Computed values

According to r2SCAN, B19 MoPt (under uniaxial strain of +1% in the [100] direction) has a density of states within about 0.2 eV of the Fermi level of 0.664 states/eV per atom, a mean Fermi velocity of 4.012 10⁵ m/s, an energy relative to the unstrained cell of 2.365 meV/atom and a uniaxial stress, positive in tension of 4.925 GPa.
At the PBEsol level, Co2NiCu (space group P4mm) shows a net magnetic moment of 0.90 μB per atom.